Calculated properties

With r2SCAN meta-GGA, we obtain for an O atom (neighbours Zn at 1.97 Å (which has 5 O), Zn at 2.03 Å (4 O), Zn at 2.04 Å (4 O), Zn at 2.06 Å (4 O), Zn at 2.50 Å (5 O); 2.85 Å from the defect) at an O vacancy holding one H (charge -1; as H on metal; the missing O was bonded to 4 Zn; nearest metals Zn at 1.7 Å, Zn at 1.8 Å, Zn at 2.3 Å, Zn at 3.2 Å and Zn at 3.4 Å) in a-InZnO (In:Zn = 1:2) (remark: such values missed their lab check; a learned potential made the glass; it may ionize in a larger cell; metals trap two of the electrons, and in HSE06 such forms are almost never as stable as charge +1; includes a lasting rearrangement of the glass) a quadrupole coupling C_Q of ¹⁷O of -2.23 MHz and a field-gradient asymmetry η of 0.28.